Computed values

1. low-density amorphous InGaZnO$_{4}$ (4.75 g/cm³), In atom (neighbours O at 2.04, 2.09 and 2.18 Å; nearest metal Zn at 2.77 Å; 3.41 Å from the defect) with the most spin in its sphere at an O vacancy holding one H (charge 0; as H on metal; the missing O was bonded to 2 In and 1 Ga; nearest metals Ga at 1.7 Å, In at 1.9 Å, Ga at 3.3 Å, In at 3.4 Å and Zn at 3.7 Å): LAK on r²SCAN geometries (remark: a learned potential made the glass; this form is never the stable one in HSE06) net s spin on the atom (in its PAW sphere) 0.208 electrons, net p spin on the atom (in its PAW sphere) 0.101 electrons, net d spin on the atom (in its PAW sphere) -0.010 electrons